DFT results

## monoclinic Al3S4 (C2/m, No. 12)
r2SCAN results
shortest Al nearest-neighbor distance: 2.334 Å